Simulation summary

Task: estimate the r2SCAN0 result for Se substituting for O (site 3 of 5) in B-type Sc2O3 (C2/m) (1 in 27).
Answer: theoretical maximum gap around the Fermi energy 4.957 eV and theoretical energy gap between occupied and unoccupied states 4.957 eV
When undoped Sc2O3 (Ia-3) is measured, the band gap is 6.0 eV (approximate).

Q: What does PBEsol give for Ir3 Ru1 S8 (#148)?
A: The cell volume per atom is 15 Å3/atom.

Q: What does r2SCAN give for a neutral vacancy on the Ga sublattice in B2 Cr1 Ga1 O6 (#148) (40 atoms/cell)?
A: The theoretical maximum gap around the Fermi energy is 1.654 eV and the theoretical energy gap between occupied and unoccupied states is 0.409 eV.

Task: estimate the r2SCAN result for the (111) facet of vacancy-ordered double perovskite rubidium hexaiodopalladate (12.8 Å thin film).
Answer: E_vac − E_CBM 5.4 eV